Simulation summary

According to HSE06, monoclinic RbKS5 in Cm (at 3 gigapascals) has a calculated band gap of 2.37 eV.

At the r2SCAN+rVV10 level, cubic HfRuIrAl in F-43m (lattice fixed to that of TiRuIrAl) shows a calculated band gap of 0.32 eV.

At the LDA level, monoclinic ZrSnSe2Te2 in Pm shows a calculated band gap of 0.00 eV.

According to HSE12s, tetragonal NbCoGa2 in P4/mmm has a calculated band gap of 0.00 eV.

At the MS1 level, In7AlP8 in R3m shows a calculated band gap of 1.25 eV.

At the AM05 level, cubic NiCu7 in Fm-3m (lattice fixed to that of PdCu7) shows a calculated band gap of 0.00 eV.

According to LDA, rhombohedral HfZr2S6 in R-3 has a calculated band gap of 0.78 eV.

At the HSE06 level, orthorhombic perovskite potassium niobate (shear strain of +1.12% between the [001] and [100] directions) shows a calculated band gap of 3.50 eV.

According to vdW-DF3-opt1, Sb2Te3 in P-3m1 has a calculated band gap of 0.15 eV. In the lab, Sb2Te3 (R-3m) shows a band gap of 0.3 eV (300 K).

At the BEEF-vdW level, monoclinic HfTe2Se in P2_1/m shows a calculated band gap of 0.00 eV.

At the optB88-vdW level, monoclinic Ta4NbW in C2/m shows a calculated band gap of 0.00 eV.

According to DD-RSH-CAM, Rb2PbZnF6 in Fm-3m (on the lattice of Rb2CdZnF6) has a calculated band gap of 7.56 eV.

At the HSE06 level, La5YIn2N2 in I4/mmm shows a calculated band gap of 0.00 eV.

At the sX-LDA level, cubic ScZrRuCu in F-43m (lattice fixed to that of ScZrRuIr) shows a calculated band gap of 0.00 eV.

According to HSE06, rhombohedral Hf2TiN2 in R-3m (shear strain of +2.25% between the [0001] and [1-100] directions) has a calculated band gap of 0.00 eV.

According to r2SCAN, monoclinic Li2InGaSe2Te2 in C2 has a calculated band gap of 2.15 eV.